Within DFT (PBEsol), L12 uranium trialuminide (uniaxial [001] strain of +1.5%) (remark: not the ground state; doubtful) is found to have an average electron speed at the Fermi level of 1.887 10⁵ m/s. Mg3ZnSeS2Te (C2) was studied in DFT (PBEsol), where its average electron effective mass equals 0.20 m_0. VPb2 (Fddd) was studied in DFT (PBEsol), where its mean atomic volume equals 21.6 Å^3/atom. Within HSE06 hybrid DFT, GaAl4P5 (I-4m2) (remark: doubtful: the result may have an error that comes from the set-up or the analysis) is found to have a compression modulus of 82 GPa.